First-principles data

Crystal & Symmetry & Functional & Remark & Energy of mixing from Pb2Sn4S4TeSe and Ge2Sn4S4TeSe in the Cm structure [meV/atom] \\
\hline
PbGeSn$_4$S$_4$TeSe & Cm & DFT (r2SCAN) & doubtful: the cell and its end members may not have kept one structure & 5.244 \\